First-principles data

formula	space group	method	formation energy [eV/atom]
NbMoO2	Pm	r²SCAN	-1.95
SmBiMoO5	P-1	r2SCAN+rVV10	-2.40